Simulation summary

| crystal | system | method | result |
|---|---|---|---|
| ferroelectric orthorhombic HfO2 (space group Pca21) with 6.25% of the anion sites occupied by S | uniform P → −P switching, polar ↔ spacer layer conversion, unstressed Hf32O60S4 cell | r2SCAN+rVV10 | volume per cation at the transition state 36.34 Å3; calculated bandgap (at the transition state) 3.2 eV |
| orthorhombic (oIII, Pca2_1) ZrO2 with 3.12% of its oxygen sites left vacant without charge compensation | epitaxially constrained to the polar phase's 0% biaxially strained (111) plane, in its own most stable orientation, Zr32O62 cell | r2SCAN+rVV10 | volume/cation 33.75 Å3; mean in-plane stress (tensile positive) -0.2 GPa |
| layered hexagonal GaN co-doped with 12.5 cat% Be and 12.5 cat% Sn, held flat | stress-free, Ga36Be6Sn6N48 SQS supercell, one configuration | r2SCAN+rVV10 | volume/cation 22.53 Å3; ratio of lattice constants c/a 1.475 |
| B3-type GaN with cation-site occupancies of 25% Mg and 25% Ge | stress-free, Ga24Mg12Ge12N48 SQS supercell, one configuration | r2SCAN+rVV10 | volume/cation 23.10 Å3 |
| layered hexagonal AlN co-doped with 16.7 cat% Zn and 16.7 cat% Hf, held flat | Al32Zn8Hf8N48 SQS supercell, one configuration, coherent with wurtzite (0001) at -1% biaxial strain | r2SCAN+rVV10 | volume/cation 20.51 Å3; ratio of lattice constants c/a 1.471; mean in-plane stress (tensile positive) -30.9 GPa |